First-principles data

Calculations on hexagonal Tb₂Al [P6₃/mmc] with GGA-PBEsol yield a density ρ of 7.49 g/cm^3, an energy relative to competing phases of 21 meV atom⁻¹ and a density of states at the Fermi energy of 1.30 per eV per atom.
With r2SCAN+U, we obtain for rhombohedral PuWO₆ [R3̄] a bulk elastic modulus of 33 GPa.